r²SCAN+SOC gives FeNiPd (space group I4mm) a magnetocrystalline anisotropy K of -0.93 MJ/m³ and a magnetocrystalline anisotropy energy of -0.11 meV per magnetic atom.
r²SCAN with HSE06 band edges gives interstitial O in In6TeO12 (space group R-3) a (0/−2) charge transition level below the CBM of 0.19 eV.
r²SCAN gives the AlGaAs2/a-Sc0.7Ba0.3O0.82N0.35 interface (remark: a learned potential made the glass; this method failed its lab check) a density of the dielectric of 4.219 g/cm³ and a relative permittivity of the insulating film at optical frequencies of 4.472.
r²SCAN+rVV10 gives PuNI (space group P4/nmm, no. 129) a V/N of 23.7 Å³/atom.
r²SCAN+rVV10 predicts that 1L-SbI3/1L-Bi2Te2S has an interfacial dipole of -0.028 eV.
r²SCAN+U shifted to the HSE06 gap predicts that Sr3LaCr2O8 (space group Amm2, no. 38) has a real refractive index (589 nm) of 2.19.
r²SCAN gives Hf3Fe2Zn (space group P4/mmm) a θ_CW of 636 K.
r²SCAN+rVV10 predicts that BaAg2SiSe2S2 (space group C2, no. 5) has a single-axis rms displacement u_rms (Ag, 0 K) of 0.056 Å, a single-axis rms displacement u_rms (Ba, 0 K) of 0.042 Å, a single-axis rms displacement u_rms (Si, 0 K) of 0.049 Å, a single-axis rms displacement u_rms (Se, 0 K) of 0.045 Å and a single-axis rms displacement u_rms (S, 0 K) of 0.055 Å.
r²SCAN predicts that BaP2O6 (space group P21/c) (at 600 K) has a cutoff frequency for 90% of the phonon heat transport in 100 nm grains of 901 cm^-1.
r²SCAN predicts that Ca3Pd8Au (space group R3m) has an Au-site V_zz of -2.31 ×10²¹ V/m², an asymmetry parameter of the electric field gradient at Au of 0.00, a magnitude of C_Q(Au) of 30.5 MHz and a highest pure quadrupole resonance frequency of gold of 15.3 MHz.
r²SCAN+rVV10 gives K2AuTaSe4 (space group Fddd, no. 70) an Au-site V_zz of -13.4 ×10²¹ V/m² and an asymmetry parameter of the electric field gradient at Au of 0.12.
r²SCAN predicts that the 197Au Mössbauer spectrum of AgAuBi (space group P4/nmm) has a nuclear quadrupole splitting of Au of -0.04 mm/s.